Simulation summary

| Compound | Symmetry | System | Functional | Remark | Result |
|---|---|---|---|---|---|
| isolated neutral Ne–Cs diatomic system | - | lowest electronic state found, classical scattering by the repulsive part of the potential, by centre-of-mass energy | scalar-relativistic PBE0 | not checked against measurements; the basis may hold a barely bound electron too tightly | σ$_{MT}$(E = 3000 eV) 0.497 Å² |
| gas-phase ion-pair formation e⁻ + As(NMe2)2 → As(NMe2)⁺ + NMe2⁻ + e⁻ | - | - | CCSD(T)//ωB97X-D3(BJ) | not checked against measurements | thermodynamic threshold energy at 0 K 8.66 eV |
| reaction TiFCl$_{3}$(g) + e⁻ → TiFCl$_{2}$⁺(g) + Cl⁻(g) + e⁻ | - | - | B2GP-PLYP-D3(BJ)//ωB97X-D3(BJ) | not checked against measurements | thermodynamic threshold energy at 0 K 9.46 eV |
| Cu_i in amorphous Zr$_{2}$Al$_{2}$O$_{7}$ | - | charge +2, Fermi level at mid-gap, mean over cells' lowest sites | DFT-r2SCAN | not checked against measurements; a learned potential made the glass; the glass settled further in some cells | solution energy referenced to bulk Cu 1.50 eV; incorporation energy relative to an isolated Cu atom -2.40 eV |
| low-density a-InGaZnO$_{4}$ model with ρ = 4.75 g·cm⁻³ | - | In atom (neighbours O at 2.01, 2.06, 2.07 and 2.10 Å; nearest metal Zn at 3.25 Å; 4.76 Å from the defect) at an O vacancy (charge +1; the missing O was bonded to 2 In and 1 Ga; nearest metals Ga at 1.7 Å, In at 2.3 Å, In at 2.3 Å, Ga at 3.3 Å and Zn at 3.3 Å) | HSE06 on r2SCAN geometries | a learned potential made the glass; this form is never the stable one in HSE06 | s contribution to the local spin moment in the PAW sphere 0.007 electrons; p-projected spin density integrated over the atomic PAW sphere 0.004 electrons; d contribution to the atomic spin moment inside the PAW sphere 0.001 electrons |
| V_O with 2 added H near the a-Al$_{2}$O$_{3}$/a-InGa$_{3}$Zn$_{2}$O$_{8}$ interface | - | 5.2 Å into the amorphous Al2O3 from interface 1 | DFT-r2SCAN | one site in one model; a lower structure may be missing; the passivant doesn't stay bonded at the defect; not checked against measurements | ΔE$_{pass}$ relative to H$_{2}$ molecules, E$_{F}$ at mid-gap of a-InGa$_{3}$Zn$_{2}$O$_{8}$ (negative = exothermic) -2.43 eV |
| wurtzite GaN with 8.33% Er on the cation sublattice | - | stress-free, one quasi-random Ga44Er4N48 cell | DFT-r2SCAN | the same calculation in r2SCAN+rVV10 missed its lab check | ε∞ (E ⊥ c) 5.56; ε$_{zz}$^∞ (z ∥ c) 5.71 |
| gas-phase reaction TaI$_{5}$ + HCl → TaClI$_{4}$ + HI | - | - | transition-state theory with Eckart tunneling on CCSD(T)//ωB97X-D3(BJ) | the same calculation in ωB97M-V missed its lab check on rates; its basis overbinds saddles with such heavy atoms, so the barrier is probably too low | log10 k at 100 °C (high-pressure limit, k in cm³ molecule⁻¹ s⁻¹) -15.8; log10 k at 200 °C (high-pressure limit, k in cm³ molecule⁻¹ s⁻¹) -15.2; log10 k at 300 °C (high-pressure limit, k in cm³ molecule⁻¹ s⁻¹) -14.8; log10 k at 400 °C (high-pressure limit, k in cm³ molecule⁻¹ s⁻¹) -14.5 |
| wurtzite GaN with 4.17% Ca and 4.17% Hf on the cation sublattice | - | stress-free, one quasi-random Ga44Ca2Hf2N48 cell | DFT-PBEsol | not checked against measurements | electromechanical coupling factor kt² 2.6 % |
| diamond-cubic Ge | Fd-3m | B on Ge's site next to a vacancy of Ge, at the measured lattice, charge 0, spin 1/2, about Cs symmetry, nucleus: Ge with 4 Ge at 2.45 to 2.46 Å, 6.26 Å from the atom with the most spin, mean of 2 alike | PBEsol on HSE06 geometries | sensitive to the k-mesh; rough, as it's sensitive to the k-mesh; the isotropic part lacks core polarization | isotropic ⁷³Ge hyperfine constant -7.59 MHz; anisotropic ⁷³Ge hyperfine coupling constant b (A∥ = a + 2b) -0.93 MHz |
| clean Si(001)-2×1 | - | reaction BH3(g) → BH2* + H* (dissociative adsorption; BH2 goes to the Sn atom and H to the Si atom) at the two atoms of one dimer (bare Si and bare Sn), 2.36 nm² cell | r2SCAN+rVV10 | - | new B-Sn bond length in the product 2.20 Å; new H-Si bond length in the product 1.50 Å |
| the reaction SiH4* + Cl* → SiH3* + HCl* on Rh(111) precovered with 6.0 Cl per nm² | - | 1.01 nm² cell | harmonic transition-state theory on rev-vdW-DF2 | this method missed its lab check on clean surfaces' barriers; a bond is so stretched that an adsorbate may be little more than its pieces; an adsorbed state may be short-lived | log10 of the reverse rate constant in s⁻¹ at 300 °C, per site at unit coverages 6.5 |